First-principles data

Formula  Symmetry  Case  Functional  Calculated energy band gap [eV]
tetragonal Nb₂WMo  P4mm  -  PBEsol+DMFT  0.00
trigonal Al₂BP₂As  P3m1  biaxially strained by -1.5% in the (101̄0) plane  HSE06  1.65
trigonal Sc₂HfIr₂  P3̄m1  +2.25% strain applied along the [112̄0] axis  HSE06  0.00
Mg3Ga2O6  R3m  -0.8% biaxial strain in the (0001) plane  evGW0@r2SCAN  4.94